Calculated properties

r2SCAN+rVV10//rev-vdW-DF2 predicts that the surface reaction (CH₃)₃CNH₂_ads → (CH₃)₃CNH_ads + H_ads on Mo(110) with 5.3 × 10¹⁴ cm⁻² of preadsorbed Br (lateral cell area: 1.12 nm²) (remark: the same calculation in rev-vdW-DF2 missed its lab check on clean surfaces' barriers; the layer rearranges into a higher form than its reference, and a lower one may exist; any barrier to entering the layer is left out) has a transition-state energy relative to the gas-phase reactant of 0.02 eV.
PBEsol ΔSCF on r2SCAN+rVV10 geometries gives an N atom (bonded to H and 2 C, and to Hf of the surface; donating an H bond to F) of intact adsorbed HNMe2 on F-terminated amorphous HfO₂ (6.7 F nm⁻²) (coverage 0.84 × 10¹⁴ cm⁻²) (remark: its lab check passed, but had no case like this; one small patch, and a learned potential made the glass; the surface is metastable, as it has a lower form; a bond of the surface opens) a N 1s core-level binding energy (CLBE, from the surface's pre-adsorption vacuum level, aligned to one measured peak) of 405.84 eV.
LDA gives polar orthorhombic (Pca21) Hf₀.₂₅Zr₀.₇₅O₂ with Mg on 6.25% of the cation sites and compensating vacancies on 3.12% of the O sites (fully relaxed, one Zr₂₃Hf₇Mg₂O₆₂ SQS, uniform shift-across (SA) switching path through Pbcm, O passing through the cation planes) (remark: the same calculation in r2SCAN+rVV10 missed its lab check; real films switch at far lower fields) a forward-switching intrinsic Ec, from the steepest gradient of the energy–polarization path of 19.9 MV/cm and a theoretical intrinsic coercivity from the steepest slope of the polarization-reversal path, backward of 14.2 MV/cm.
RPBE//r2SCAN+rVV10 predicts that the reaction HfH* + F* + SiH4(g) → HfH2* + SiH3F(g) at the added Hf atom (originally bonded to 6 F) on HfF4(100) with one added HfF4 unit (1.52 nm² cell) (remark: not checked against measurements) has a ΔE_rxn for the ligand-uptake step of 0.87 eV.
TASK on r2SCAN geometries gives MgZnO₂:Ce (Pmc2₁, No. 26) with Ce substituting for 3.12% of the Mg (6.6×10²⁰ cm⁻³) (ordered-alloy model without spin-orbit coupling, periodic arrangement of neutral dopant atoms, undoped bulk r2SCAN cell dimensions) (remark: not checked against measurements) a mean energy of the third-lowest majority-spin Ce f level in the conduction band (above the valence band edge) of 5.09 eV, a bottom of the third-lowest majority-spin Ce f level in the conduction band (above the valence band edge) of 4.71 eV, a top of the third-lowest majority-spin Ce f level in the conduction band (above the valence band edge) of 5.53 eV, a filling of the third-lowest majority-spin Ce f level in the conduction band of 0.0 % and a share on Ce of the third-lowest majority-spin Ce f level in the conduction band of 89 %.
r2SCAN-D4//ωB97X-D3(BJ) predicts that the gas-phase proton-transfer reaction SnCl₂I₂ + HI → SnClI₃ + HCl (remark: the same calculation in ωB97M-V missed its lab check on activation energies) has a Δ‡H at 298 K (singlet PES, referenced to separated reactants) of 52.7 kJ mol⁻¹.
r2SCAN+rVV10 predicts that the CHF₃ + bare TiN(111) (Ti-terminated) system (molecularly adsorbed at 1.08 per nm²) (remark: the slab's magnetism is unchecked; the slab's magnetism is probably much exaggerated) has a shortest bond length between an F atom of the adsorbate and an Ti atom of the surface of 2.37 angstrom, a largest change in C-F bond length on adsorption of 0.051 angstrom and a largest change in C-H bond length on adsorption of 0.001 angstrom.
r2SCAN predicts that an O atom (bonded to 1 Ga and 2 Zn; to 1 In, 1 Ga and 2 Zn without the defect; 3.36 Å from the defect) at an O vacancy with one H 2.1 Å away (charge -1; as H on metal; the missing O was bonded to 3 In and 1 Zn; the metals nearest to the vacant site are Zn at 1.7 Å, In at 1.7 Å, In at 2.1 Å, In at 2.6 Å and Zn at 3.6 Å) in amorphous In-Ga-Zn oxide (In:Ga:Zn = 2:1:2) (remark: such values missed their lab check; a learned potential made the glass; it may ionize in a larger cell; metals trap two of the electrons, and in HSE06 such forms are almost never as stable as charge +1; the sign means little, as η is near 1) has a ¹⁷O C_Q of 2.82 MHz and an EFG asymmetry parameter η of 0.91.
RPBE gives diffusion of the Si vacancy along the coincidence interface of C54 TiSi2(001) with N-terminated wurtzite AlN(000-1) (coincidence cell of 4:9 surface cells, in-plane misorientation 0.1°, AlN slab strained by 2.5% and 1.9%, a axis shortest and c axis longest) (remark: the same calculation in r2SCAN missed its lab check; an idealized interface) a diffusion barrier along [110] of 1.22 eV, an in-plane migration barrier perpendicular to [110] of 1.22 eV, an excess migration barrier over bulk for the easiest direction of 0.81 eV and a migration barrier in the easiest direction minus the bulk's, plus the segregation energy of -1.05 eV.
PBE0-D3(BJ)/SMD//B3LYP-D4 predicts that the Hf-N bond-breaking reaction in wet etching of an oxidized hafnium nitride surface (modeled as the cluster Hf(OH)₃-NHHf(OH)₃) by aqueous OH⁻ (3 additional explicit water molecules, 1 M etchant, hydrolysis) (remark: this method missed its lab check; the change with temperature is unreliable; the metal has fewer neighbors than in many solids, so may react far more easily than its film; the metal may hold too few waters; ωB97M-V's barriers on metals are below measured ones; forms with a further bridge, which can be much lower, were left out) has a log10 of the Eyring rate constant per bond (s⁻¹) at 80 °C and 1 M etchant of 5.0.
r2SCAN+rVV10 with HSE06 band edges predicts that the Rh_Al defect in ordered Ga₀.₅Al₀.₅Sb (P4̄m2) (alloy with ordered site occupancies) (remark: a charge may not be stable) has a lowest stable net charge of -2 e.
rev-vdW-DF2 predicts that the reaction RuOF4* → RuF4* + O* on Ru(0001) precovered with 11.8 F per nm² (1.02 nm² cell) has a TS Ru···O distance (bond cleavage) of 2.85 angstrom, an imaginary frequency of the transition state (magnitude, rigid slab) of 96 cm-1, a net Bader charge of the adsorbate at the transition state of -1.37 e and a zero-point energy contribution to the forward activation barrier of 0.00 eV.
rev-vdW-DF2 predicts that solid Sn(C7H5O2)2(Me)2 (C7H5O2 has SMILES O=c1cccccc1[O-]) (P21/c molecular crystal with 4 formula units in the primitive unit cell) (remark: this method missed its lab check on differences between like compounds; this functional's sublimation energies depend on the pseudopotentials) has an electronic energy change on sublimation (no vibrational terms) of 137.0 kJ mol⁻¹, a sublimation enthalpy ΔH_sub at 298 K of 131.3 kJ mol⁻¹, a crystal dissociation energy into unrelaxed monomers of 145.1 kJ mol⁻¹ and a monomer relaxation energy E(optimized) − E(crystal geometry) of -8.1 kJ mol⁻¹.
HSE06 on r2SCAN+rVV10 geometries gives monoclinic Hf₀.₅Zr₀.₅O₂ of space group P21/c doped with La (6.25% of cation sites) and Gd (6.25% of cation sites), compensated by vacancies on 3.12% of O sites (σ = 0, single SQS configuration, Hf₁₄Zr₁₄La₂Gd₂O₆₂) (remark: not checked against measurements; 4f levels left out) a HOMO energy relative to the polar Pca2_1 phase, anion-aligned of 0.08 eV and an E_CBM − E_CBM(polar Pca21 phase), aligned at the anions of -0.29 eV.
HSE06 gives the Tc_Sn defect in rutile tin(IV) oxide (most stable configuration of each charge state) (remark: the supercell may bias an open shell's anisotropy; not checked against measurements) a change in defect formation energy at -1.5% volumetric strain under hydrostatic deformation, charge state 0 of -56 meV, a change in defect formation energy at +1.5% volumetric strain under hydrostatic deformation, charge state 0 of 55 meV, a strain-induced shift in formation energy under -2% in-plane biaxial strain on (001), charge state q = 0 of -94 meV, a strain-induced shift in formation energy under +2% in-plane biaxial strain on (001), charge state q = 0 of 90 meV, a formation energy relative to the unstrained crystal at -1% strain under [100] uniaxial stress, defect charge 0 of -10 meV and a formation energy relative to the unstrained crystal at +1% strain under [100] uniaxial stress, defect charge 0 of 9 meV.
r2SCAN+rVV10 predicts that the etch step *Zn + *OH + HF(g) + HF(g) → *Zn-F + HF(g) + H2O(g) (HF turning OH into H2O, with a second HF as the proton's relay) on hydroxylated wurtzite ZnO(10-10), with 3.0 terminal OH, 3.0 bridging OH and 3.0 H2O per nm² (1.34 nm² cell) has a slab HOMO energy vs. vacuum before the reaction step of -5.85 eV, a slab LUMO energy vs. vacuum before the reaction step of -4.07 eV, an E_HOMO − E_vac of the slab (after the step, any gaseous product desorbed) of -6.14 eV and a lowest unoccupied eigenvalue of the reacted slab, referenced to the vacuum level, with no gas-phase products present of -4.36 eV.
r2SCAN molecular dynamics gives one impact of a neutral 50 eV Ar atom on rearranged form of amorphous Si3N4 with F and NH (incident at 30° from the normal, on a line that passes 1.59 Å from H 1.0 Å below the top and 1.66 Å from N 1.8 Å below the top, slab at 0 K) (remark: one trajectory, not a mean; a learned potential made the glass) a r_min(projectile–F) over the trajectory of 2.47 angstrom, a r_min(projectile–H) over the trajectory of 1.80 angstrom, a r_min(projectile–N) over the trajectory of 1.51 angstrom, a r_min(projectile–Si) over the trajectory of 1.78 angstrom, a maximum recoil energy of any Si target atom of 2.57 eV and a maximum recoil energy of any N target atom of 13.44 eV.
a mean-field microkinetic model on RPBE//rev-vdW-DF2 (worse than guessing on published processes) predicts that thermal ALD of TiSi on Si-terminated TiSi(210) (axes b < c < a) from Ti(N(CH3)2)3Cp, then Si3H8 (doses: 10 Pa for 2 s then 100 Pa for 10 s, with 5 s purges) (remark: this model missed its lab check; the model has no sink for the precursor's carbon, so any that stays limits growth; no growth of TiSi; that may be false, as this functional puts deposition too far uphill) has a net growth per cycle of silicon at a deposition temperature of 100 °C of 0.00 atoms/nm², a net growth per cycle of titanium at a deposition temperature of 100 °C of 0.00 atoms/nm², a net growth per cycle of silicon at a deposition temperature of 200 °C of 0.00 atoms/nm², a net growth per cycle of titanium at a deposition temperature of 200 °C of 0.00 atoms/nm², a net growth per cycle of silicon at a deposition temperature of 300 °C of 0.00 atoms/nm² and a net growth per cycle of titanium at a deposition temperature of 300 °C of 0.00 atoms/nm².
r2SCAN+rVV10 gives polar orthorhombic (Pca21) HfO₂ with Ca on 6.25% of the cation sites and compensating vacancies on 3.12% of the O sites (Hf₃₀Ca₂O₆₂ SQS (one configuration), (001) film strained biaxially by -2%, collective polarization reversal with role reversal of polar and spacer layers) an anion switching displacement relative to the cations (mean) of 0.535 angstrom and an effective charge of an anion over its travel of -2.04 e.
harmonic transition-state theory on optB88-vdW//rev-vdW-DF2 gives the reaction Al(EtCp)I* → AlI* + (EtCp)* on Al/Ir-terminated IrAl(110) (remark: the same calculation in rev-vdW-DF2 missed its lab check on barriers; an adsorbate's ring lies on the surface, and has nearly left its metal) a log10 k_fwd (s⁻¹) at 200 °C of 11.2, a log10 k_fwd (s⁻¹) at 300 °C of 11.6 and a log10 k_fwd (s⁻¹) at 400 °C of 11.9.
r2SCAN+rVV10 gives the SnS-type SnTe monolayer (at +2% strain along the zigzag axis with the other axis held, uniform polarization reversal at fixed lattice) (remark: not checked against measurements) an activation barrier for polarization switching of 5.07 meV per 4-atom cell.
ωB97X-D3(BJ) predicts that gaseous Hf(Si(OH)3)(CH3)Cp2 has a dipole moment of 1.54 D.
HSE06 predicts that S on O's site next to Zr on Si's site in alpha-quartz SiO2 (P3221) (charge -1, spin 1/2, about C1 symmetry, nucleus: O with 2 Si at 1.61 to 1.62 Å, 3.49 Å from the atom with the most spin) has a p contribution to the site's PAW-sphere spin magnetisation of 0.003 electrons.
r2SCAN predicts that an O atom (bonded to 1 Ga and 3 Zn; 2.99 Å from the defect) at an O vacancy holding two H (charge +2; as one H on metal and a hydroxyl; the missing O was bonded to 1 Ga and 3 Zn; nearest metals Zn at 1.7 Å, Zn at 2.0 Å, Zn at 2.9 Å, Ga at 3.0 Å and Zn at 3.1 Å) in amorphous Ga-Zn-O with Ga:Zn = 1:2 (remark: such values missed their lab check; a learned potential made the glass; includes a lasting rearrangement of the glass; the sign means little, as η is near 1) has a ¹⁷O C_Q of 3.51 MHz and an EFG asymmetry parameter η of 0.99.